Computed values

r2SCAN predicts that an O atom (bonded to 2 In and 2 Ga; 2.88 Å from the defect) at interstitial H (charge -1; as H on metal; nearest metals Ga at 1.6 Å, In at 2.0 Å, Ga at 2.7 Å, In at 2.7 Å and Ga at 3.3 Å) in In-Ga-O in the amorphous phase (In:Ga at. ratio 1:1) (remark: not checked against measurements; a learned potential made the glass; usually not the lowest form at this charge; without the cell's charged background, about 0.2 eV higher per unit of positive charge; with the core hole its sign may differ) has an O 1s binding energy shift without final-state effects, relative to the O average in the defect-free film of 0.64 eV and a change in the atom's initial-state O 1s binding energy on introducing the defect of -0.02 eV.

PBEsol predicts that ferroelectric orthorhombic HfO$_2$ (space group Pca21) with 1.56% of the anion sites occupied by Se (stress-free, Hf32O63Se cell, lowest unconstrained path found for polarization reversal in 32 formula units) (remark: not checked against measurements) has a ferroelectric switching energy barrier of 41.4 meV per formula unit.